DD-r²SCANH with spin-orbit coupling run on cubic BaSnO3 (Pm-3m) finished: calculated band gap = 3.56 eV [experiment: band gap = 3.1 eV (perovskite)]